Simulation summary

| Crystal | Symmetry | Case | Functional | Density of states within about 0.4 eV of the Fermi energy [states/eV per atom] |
|---|---|---|---|---|
| Si5C | P2/m | Sb_Si center (site 3 of 5), 1-in-20 replacement | r2SCAN | 0.102 |